According to PBEsol, ordered Sc0.3In0.1Ga0.2Al0.4N (#5) (remark: doubtful: it relaxed to a cell whose proportions differ from the given one's by over 8%) has a formation energy of -1.2 eV/atom.

According to r2SCAN, Fe_Ti (6-fold site) in Cu2Ti4O (#227) (site fraction 1/16) has a largest spin moment on one atom of 3.044 μB.

At the TASK level, the (001) surface of NaGaAs (C2/m) (14.2 Å film) shows a theoretical band gap of 1.2 eV.

According to r2SCAN, the (110) surface of AuAg5 (P4/mmm) (4.1 Å film) has a surface energy of 1.0 J/m2.

According to HSE06, the ZnAuHf4C2(11-20) surface (#187) (slab thickness = 8.1 Å) has a theoretical band gap of 0.0 eV.

According to LDA, NaHCl2 (Pnnm) (remark: doubtful) has a hole mass (harmonic mean over directions) of 1.422 m_e.

According to optB88-vdW, the Al2Rh6B(111) surface (#225) (slab thickness = 9.0 Å) has a theoretical band gap of 0.0 eV.

At the r2SCAN level, Ge_Ga in Ga2PdRhLa (#119) (site fraction 1/10) shows a substitution energy of -0.1 eV.

According to r2SCAN, the AlCuRhSc(110) surface (#216) (slab thickness = 6.5 Å) has a density of states within about 0.2 eV of the Fermi level of 0.577 states/eV per atom.

According to r2SCAN, Ga2AlAg3S6 (#157) has an elastic Debye temperature of 287.4 K.

At the PBEsol level, Te_Br in a sheet of scandium bromide (ScBr3) (site fraction 1/24) shows a substitution energy of 2.8 eV.

According to HSE06, the GaZnPdRh(110) surface (#216) (slab thickness = 8.5 Å) has a theoretical band gap of 0.0 eV.

At the r2SCAN level, ordered CdS0.2Se0.8 (#82) shows a lattice constant a of 9.614 Å and a lattice constant c of 6.082 Å.

According to r2SCAN, the (010) surface of Cu2HgSiSSe3 (Cm) (12.0 Å film) has a surface energy of 0.5 J/m2.

According to r2SCAN+SOC, the (100) surface of ZrTiSn (P4/nmm) (9.9 Å film) has a surface energy of 1.9 J/m2.

At the HSE06 level, Br_Cl (site 1 of 2) in CaHCl2 (#2) (site fraction 1/20) shows a lattice constant a of 4.139 Å, a lattice constant b of 7.172 Å, a lattice constant c of 9.304 Å, a mean distance from the doped site to its 3 nearest neighbours of 2.914 Å and a change in volume per atom of 1.110 %.

At the r2SCAN level, Ag3Rh2Mg4 (#164) shows a density of states within about 0.2 eV of the Fermi level of 0.302 states/eV per atom.

According to PBEsol, Ga_Ge in PbLi2GeCl6 (#146) (site fraction 1/4) has a net spin moment of the cell of 1 μB and a largest spin moment on one atom of 0.359 μB.

According to MACE-MPA-0 (machine-learned potential), Cu substituting for Zn (site 3 of 3) in CdZn6O7 (Imm2) (1 in 12) has a substitution energy of 2.3 eV.

According to HSEsol, the Pd7Fe2(010) surface (#69) (slab thickness = 11.3 Å) has a theoretical band gap of 0.0 eV.

According to PBEsol, Mg6SSe5 (#12) has a formation energy of -1.3 eV/atom.

At the optB88-vdW level, a thin film exposing the (001) face of ordered Sc0.6Ga0.4N (roughly 8 Å in thickness, corresponding to a {110} face of the cubic parent) (remark: doubtful) shows a work function of 3.3 eV.

At the rev-vdW-DF2 level, PbSnGeBr6 (#149) shows a volume of 33 Å³/atom.

At the r2SCAN level, S substituting for O (5-fold site) in KNbO3 (Amm2) (16.7% S) shows a lattice constant a of 4.381 Å, a lattice constant b of 5.769 Å, a lattice constant c of 5.889 Å, a mean distance from the doped site to its 2 nearest neighbours of 2.432 Å and a change in volume per atom of 14.36 %.